aqueous [Ir(NH3)6]⁴⁺, octahedral, doublet | B3LYP-D4/C-PCM with 12 explicit outer waters | mean bond length from Ir to ammonia 2.087 Å | number of hydrogen bonds donated to the outer waters 16 | number of hydrogen bonds accepted from the outer waters 0.00